fluorite-type PtGa2 (Fm-3m) / r2SCAN + spin-orbit coupling (remark: not checked against measurements) / ballistic conductance per area (across the (001) plane): 0.891 ×10¹⁵ S/m² / ballistic conductance per area (across the (110) plane): 0.863 ×10¹⁵ S/m² / ballistic conductance per area (across the (111) plane): 0.909 ×10¹⁵ S/m² / ballistic conductance per area (mean over all planes): 0.889 ×10¹⁵ S/m²
an O vacancy with added F near the interface of amorphous HfO2 on amorphous InGa3Zn2O8, 0.2 Å into the amorphous HfO2 from interface 1 / HSE (remark: one site in one model; includes a wider rearrangement of the stack; a lower structure may be missing; not checked against measurements) / passivation reaction energy (negative if exothermic) exchanging atoms with F2 molecules (Fermi level at mid-gap of amorphous InGa3Zn2O8): -2.14 eV / passivation reaction energy (negative if exothermic) from HF, releasing 1/2 H2 (Fermi level at mid-gap of amorphous InGa3Zn2O8): 0.76 eV